Simulation summary

compound  symmetry  method  lowest optical-branch frequency at the BZ center (negative for an imaginary mode) [cm^-1]  mean high-frequency relative permittivity  n$_{∞}$ (orientational average)  optical birefringence (extraordinary minus ordinary)
cesium titanium bromide Cs$_{2}$TiBr$_{6}$  Fm$\bar{3}$m, No. 225  DFT-r2SCAN  38.38  3.545  1.883  0.000